Calculated properties

| Crystal | Space group | Case | Theory | Average volume per atom [Å³ per atom] |
|---|---|---|---|---|
| Rh2Pt4In7Sn | Pm | uniaxial [100] strain of +1.6% | PET-MAD-S 1.6 (machine-learned potential) | 21.0 |